Computed values

RbCu2HfCl8 (P-1) was studied in r²SCAN+U+rVV10, where its largest magnetic moment from the spin density integrated over an atomic sphere equals 0.32 μ_B.